With r2SCAN meta-GGA, we obtain for Zn3In2F8 (space group C2/m) a ρ of 4.24 g/cm^3, an energy above the lowest-energy combination of other phases of 42 meV atom⁻¹ and an energy of cohesion of 3.58 eV per atom.
With r2SCAN meta-GGA, we obtain for Ba2 Fe2 Li1 N3 (space group C2/c) a ρ of 5.26 g/cm^3, an energy above the lowest-energy combination of other phases of -58 meV atom⁻¹ and an energy of cohesion of 4.32 eV per atom.